1. cobalt–thallium neutral-atom pair in isolation, lowest electronic state obtained, classical binary collision, repulsive part of the potential only, energy in the centre-of-mass frame: scalar-relativistic PBE0 (remark: not checked against measurements) momentum-transfer cross section (at 100 eV) 4.72 Å², momentum-transfer cross section (at 300 eV) 2.97 Å², momentum-transfer cross section (at 1000 eV) 1.65 Å², momentum-transfer cross section (at 3000 eV) 0.921 Å²
2. an isolated pair of neutral O and Mg atoms, lowest electronic state found, classical scattering by the repulsive part of the potential, by centre-of-mass energy: scalar-relativistic ωB97M-V (remark: not checked against measurements) momentum-transfer cross section (at 100 eV) 1.85 Å², momentum-transfer cross section (at 300 eV) 0.927 Å², momentum-transfer cross section (at 1000 eV) 0.402 Å², momentum-transfer cross section (at 3000 eV) 0.152 Å²
3. bromine–gold neutral-atom pair in isolation, lowest electronic state obtained, classical binary collision, repulsive part of the potential only, energy in the centre-of-mass frame: scalar-relativistic r2SCAN (remark: not checked against measurements) momentum-transfer cross section (at 100 eV) 4.91 Å², momentum-transfer cross section (at 300 eV) 3.25 Å², momentum-transfer cross section (at 1000 eV) 1.87 Å², momentum-transfer cross section (at 3000 eV) 1.03 Å²
4. selenium–tantalum neutral-atom pair in isolation, lowest electronic state obtained, classical binary collision, repulsive part of the potential only, energy in the centre-of-mass frame: scalar-relativistic CCSD(T) (remark: not checked against measurements) momentum-transfer cross section (at 100 eV) 4.79 Å², momentum-transfer cross section (at 300 eV) 3.05 Å², momentum-transfer cross section (at 1000 eV) 1.71 Å²
5. germanium–silver neutral-atom pair in isolation, lowest electronic state obtained, classical binary collision, repulsive part of the potential only, energy in the centre-of-mass frame: scalar-relativistic ωB97M-V (remark: not checked against measurements) momentum-transfer cross section (at 100 eV) 4.42 Å², momentum-transfer cross section (at 300 eV) 2.87 Å², momentum-transfer cross section (at 1000 eV) 1.56 Å², momentum-transfer cross section (at 3000 eV) 0.827 Å²
6. nickel–cesium neutral-atom pair in isolation, lowest electronic state obtained, classical binary collision, repulsive part of the potential only, energy in the centre-of-mass frame: scalar-relativistic LDA (remark: not checked against measurements) momentum-transfer cross section (at 100 eV) 4.20 Å², momentum-transfer cross section (at 300 eV) 2.75 Å², momentum-transfer cross section (at 1000 eV) 1.56 Å², momentum-transfer cross section (at 3000 eV) 0.825 Å²
7. potassium–tantalum neutral-atom pair in isolation, lowest electronic state obtained, classical binary collision, repulsive part of the potential only, energy in the centre-of-mass frame: scalar-relativistic PBE0 (remark: not checked against measurements) momentum-transfer cross section (at 100 eV) 4.32 Å², momentum-transfer cross section (at 300 eV) 2.64 Å², momentum-transfer cross section (at 1000 eV) 1.42 Å², momentum-transfer cross section (at 3000 eV) 0.736 Å²
8. chlorine–cadmium neutral-atom pair in isolation, lowest electronic state obtained, classical binary collision, repulsive part of the potential only, energy in the centre-of-mass frame: scalar-relativistic r2SCAN (remark: not checked against measurements; the basis may hold a barely bound electron too tightly) momentum-transfer cross section (at 3000 eV) 0.636 Å²
9. boron–tungsten neutral-atom pair in isolation, lowest electronic state obtained, classical binary collision, repulsive part of the potential only, energy in the centre-of-mass frame: scalar-relativistic PBE0 (remark: not checked against measurements) momentum-transfer cross section (at 100 eV) 2.50 Å², momentum-transfer cross section (at 300 eV) 1.47 Å², momentum-transfer cross section (at 1000 eV) 0.710 Å², momentum-transfer cross section (at 3000 eV) 0.324 Å²
10. ruthenium–cesium neutral-atom pair in isolation, lowest electronic state obtained, classical binary collision, repulsive part of the potential only, energy in the centre-of-mass frame: scalar-relativistic CCSD(T) (remark: not checked against measurements) momentum-transfer cross section (at 100 eV) 5.41 Å², momentum-transfer cross section (at 300 eV) 3.55 Å², momentum-transfer cross section (at 1000 eV) 1.99 Å², momentum-transfer cross section (at 3000 eV) 1.08 Å²
11. aluminum–iodine neutral-atom pair in isolation, lowest electronic state obtained, classical binary collision, repulsive part of the potential only, energy in the centre-of-mass frame: scalar-relativistic r2SCAN (remark: not checked against measurements) momentum-transfer cross section (at 100 eV) 4.20 Å², momentum-transfer cross section (at 300 eV) 2.42 Å², momentum-transfer cross section (at 1000 eV) 1.23 Å², momentum-transfer cross section (at 3000 eV) 0.577 Å²
12. neon–gallium neutral-atom pair in isolation, lowest electronic state obtained, classical binary collision, repulsive part of the potential only, energy in the centre-of-mass frame: scalar-relativistic LDA (remark: not checked against measurements) momentum-transfer cross section (at 100 eV) 2.67 Å², momentum-transfer cross section (at 300 eV) 1.58 Å², momentum-transfer cross section (at 1000 eV) 0.741 Å², momentum-transfer cross section (at 3000 eV) 0.338 Å²
13. beryllium–manganese neutral-atom pair in isolation, lowest electronic state obtained, classical binary collision, repulsive part of the potential only, energy in the centre-of-mass frame: scalar-relativistic LDA (remark: not checked against measurements) momentum-transfer cross section (at 100 eV) 1.64 Å², momentum-transfer cross section (at 300 eV) 0.879 Å², momentum-transfer cross section (at 1000 eV) 0.364 Å², momentum-transfer cross section (at 3000 eV) 0.143 Å²
14. chlorine–calcium neutral-atom pair in isolation, lowest electronic state obtained, classical binary collision, repulsive part of the potential only, energy in the centre-of-mass frame: scalar-relativistic CCSD(T) (remark: not checked against measurements; less sure, as one determinant describes the pair poorly) momentum-transfer cross section (at 1000 eV) 0.902 Å², momentum-transfer cross section (at 3000 eV) 0.391 Å²
15. arsenic–rhenium neutral-atom pair in isolation, lowest electronic state obtained, classical binary collision, repulsive part of the potential only, energy in the centre-of-mass frame: scalar-relativistic r2SCAN (remark: not checked against measurements) momentum-transfer cross section (at 100 eV) 4.71 Å², momentum-transfer cross section (at 300 eV) 3.02 Å², momentum-transfer cross section (at 1000 eV) 1.71 Å², momentum-transfer cross section (at 3000 eV) 0.960 Å²
16. an isolated pair of neutral Fe and Hg atoms, lowest electronic state found, classical scattering by the repulsive part of the potential, by centre-of-mass energy: scalar-relativistic PBE0 (remark: not checked against measurements) momentum-transfer cross section (at 100 eV) 4.64 Å², momentum-transfer cross section (at 300 eV) 2.88 Å², momentum-transfer cross section (at 1000 eV) 1.62 Å², momentum-transfer cross section (at 3000 eV) 0.901 Å²
17. lithium–aluminum neutral-atom pair in isolation, lowest electronic state obtained, classical binary collision, repulsive part of the potential only, energy in the centre-of-mass frame: scalar-relativistic CCSD(T) (remark: not checked against measurements) momentum-transfer cross section (at 100 eV) 1.34 Å², momentum-transfer cross section (at 300 eV) 0.628 Å², momentum-transfer cross section (at 1000 eV) 0.202 Å², momentum-transfer cross section (at 3000 eV) 0.0608 Å²
18. magnesium–phosphorus neutral-atom pair in isolation, lowest electronic state obtained, classical binary collision, repulsive part of the potential only, energy in the centre-of-mass frame: scalar-relativistic CCSD(T) (remark: not checked against measurements; less sure, as one determinant describes the pair poorly) momentum-transfer cross section (at 100 eV) 2.61 Å², momentum-transfer cross section (at 300 eV) 1.40 Å², momentum-transfer cross section (at 1000 eV) 0.637 Å², momentum-transfer cross section (at 3000 eV) 0.251 Å²
19. lutetium–bismuth neutral-atom pair in isolation, lowest electronic state obtained, classical binary collision, repulsive part of the potential only, energy in the centre-of-mass frame: scalar-relativistic Hartree-Fock (remark: not checked against measurements) momentum-transfer cross section (at 100 eV) 6.14 Å², momentum-transfer cross section (at 300 eV) 3.92 Å², momentum-transfer cross section (at 1000 eV) 2.27 Å², momentum-transfer cross section (at 3000 eV) 1.32 Å²
20. carbon–molybdenum neutral-atom pair in isolation, lowest electronic state obtained, classical binary collision, repulsive part of the potential only, energy in the centre-of-mass frame: scalar-relativistic PBE0 (remark: not checked against measurements) momentum-transfer cross section (at 100 eV) 2.39 Å², momentum-transfer cross section (at 300 eV) 1.44 Å², momentum-transfer cross section (at 1000 eV) 0.677 Å², momentum-transfer cross section (at 3000 eV) 0.296 Å²
21. beryllium–barium neutral-atom pair in isolation, lowest electronic state obtained, classical binary collision, repulsive part of the potential only, energy in the centre-of-mass frame: scalar-relativistic LDA (remark: not checked against measurements) momentum-transfer cross section (at 100 eV) 2.84 Å², momentum-transfer cross section (at 300 eV) 1.47 Å², momentum-transfer cross section (at 1000 eV) 0.641 Å², momentum-transfer cross section (at 3000 eV) 0.261 Å²
22. magnesium–vanadium neutral-atom pair in isolation, lowest electronic state obtained, classical binary collision, repulsive part of the potential only, energy in the centre-of-mass frame: scalar-relativistic r2SCAN (remark: not checked against measurements) momentum-transfer cross section (at 100 eV) 3.03 Å², momentum-transfer cross section (at 300 eV) 1.64 Å², momentum-transfer cross section (at 1000 eV) 0.730 Å², momentum-transfer cross section (at 3000 eV) 0.327 Å²
23. aluminum–sulfur neutral-atom pair in isolation, lowest electronic state obtained, classical binary collision, repulsive part of the potential only, energy in the centre-of-mass frame: scalar-relativistic MP2 (remark: not checked against measurements) momentum-transfer cross section (at 100 eV) 2.86 Å², momentum-transfer cross section (at 300 eV) 1.51 Å², momentum-transfer cross section (at 1000 eV) 0.696 Å², momentum-transfer cross section (at 3000 eV) 0.280 Å²
24. indium–tellurium neutral-atom pair in isolation, lowest electronic state obtained, classical binary collision, repulsive part of the potential only, energy in the centre-of-mass frame: scalar-relativistic CCSD(T) (remark: not checked against measurements) momentum-transfer cross section (at 100 eV) 5.54 Å², momentum-transfer cross section (at 300 eV) 3.64 Å²
25. copper–lead neutral-atom pair in isolation, lowest electronic state obtained, classical binary collision, repulsive part of the potential only, energy in the centre-of-mass frame: scalar-relativistic PBE0 (remark: not checked against measurements) momentum-transfer cross section (at 100 eV) 4.72 Å², momentum-transfer cross section (at 300 eV) 3.07 Å², momentum-transfer cross section (at 1000 eV) 1.73 Å², momentum-transfer cross section (at 3000 eV) 0.958 Å²
26. zirconium–cadmium neutral-atom pair in isolation, lowest electronic state obtained, classical binary collision, repulsive part of the potential only, energy in the centre-of-mass frame: scalar-relativistic r2SCAN (remark: not checked against measurements) momentum-transfer cross section (at 100 eV) 5.06 Å², momentum-transfer cross section (at 300 eV) 3.18 Å², momentum-transfer cross section (at 1000 eV) 1.81 Å², momentum-transfer cross section (at 3000 eV) 0.969 Å²
27. helium–neon neutral-atom pair in isolation, lowest electronic state obtained, classical binary collision, repulsive part of the potential only, energy in the centre-of-mass frame: scalar-relativistic ωB97M-V (remark: the same calculation in r2SCAN missed its lab check on noble gases' repulsion below 80 eV) momentum-transfer cross section (at 100 eV) 0.800 Å², momentum-transfer cross section (at 300 eV) 0.311 Å², momentum-transfer cross section (at 1000 eV) 0.101 Å², momentum-transfer cross section (at 3000 eV) 0.0279 Å²
28. chromium–gallium neutral-atom pair in isolation, lowest electronic state obtained, classical binary collision, repulsive part of the potential only, energy in the centre-of-mass frame: scalar-relativistic PBE0 (remark: not checked against measurements) momentum-transfer cross section (at 100 eV) 3.61 Å², momentum-transfer cross section (at 300 eV) 2.16 Å², momentum-transfer cross section (at 1000 eV) 1.10 Å², momentum-transfer cross section (at 3000 eV) 0.571 Å²
29. titanium–barium neutral-atom pair in isolation, lowest electronic state obtained, classical binary collision, repulsive part of the potential only, energy in the centre-of-mass frame: scalar-relativistic ωB97M-V (remark: not checked against measurements) momentum-transfer cross section (at 100 eV) 4.75 Å², momentum-transfer cross section (at 300 eV) 2.90 Å², momentum-transfer cross section (at 1000 eV) 1.49 Å², momentum-transfer cross section (at 3000 eV) 0.766 Å²
30. lithium–osmium neutral-atom pair in isolation, lowest electronic state obtained, classical binary collision, repulsive part of the potential only, energy in the centre-of-mass frame: scalar-relativistic CCSD(T) (remark: not checked against measurements) momentum-transfer cross section (at 100 eV) 2.07 Å², momentum-transfer cross section (at 300 eV) 1.14 Å², momentum-transfer cross section (at 1000 eV) 0.523 Å², momentum-transfer cross section (at 3000 eV) 0.222 Å²
31. an isolated pair of neutral Be and Ar atoms, lowest electronic state found, classical scattering by the repulsive part of the potential, by centre-of-mass energy: scalar-relativistic PBE0 (remark: not checked against measurements) momentum-transfer cross section (at 100 eV) 1.97 Å², momentum-transfer cross section (at 300 eV) 0.893 Å², momentum-transfer cross section (at 1000 eV) 0.340 Å², momentum-transfer cross section (at 3000 eV) 0.117 Å²
32. antimony–lutetium neutral-atom pair in isolation, lowest electronic state obtained, classical binary collision, repulsive part of the potential only, energy in the centre-of-mass frame: scalar-relativistic r2SCAN (remark: not checked against measurements) momentum-transfer cross section (at 100 eV) 5.58 Å², momentum-transfer cross section (at 300 eV) 3.57 Å², momentum-transfer cross section (at 1000 eV) 2.03 Å², momentum-transfer cross section (at 3000 eV) 1.14 Å²